Computed values

Q: What does r²SCAN+SOC give for the (112̄0) surface of ZrAuGa [P6̄m2] (4.3-Å-thick slab)?
A: The γ_surf is 1.6 J/m^2.

Q: What does SevenNet-0+D3(BJ) (machine-learned potential) give for the (010) surface of lithium metazirconate [Cmmm] (14.2-Å-thick slab)?
A: The γ_surf is 0.9 J/m^2.

Task: estimate the r²SCAN+rVV10 result for the (10-10) surface of Ag2V3S6Se [P-62m] (14.1 Å film).
Answer: γ_surf 1.2 J/m^2

Q: What does SevenNet-0 (machine-learned potential) give for the (100) surface of CaNbIr2Al [I-4m2] (6.2 Å film)?
A: The γ_surf is 1.4 J/m^2.